DFT results

We ran r2SCAN on CaLaMgTaO6 in Pc and found that its mean atomic volume is 12.3 Å3/atom.
When spinel MnSc2S4 is calculated with r2SCAN, the net spin moment is 0.00 μB/atom.